First-principles data

* PdF2 (Pbca): RPBE//rev-vdW-DF2 (remark: open d shells are described poorly without a U; only collinear orders in a small cell were searched) total magnetic moment per formula unit 0.00 μB, maximum local moment m_max 1.23 μB
* VCl3 (R-3): r2SCAN+rVV10//rev-vdW-DF2 (remark: has imaginary modes; open d shells are described poorly without a U; only collinear orders in a small cell were searched) total magnetic moment per formula unit 2 μB, maximum local moment m_max 1.85 μB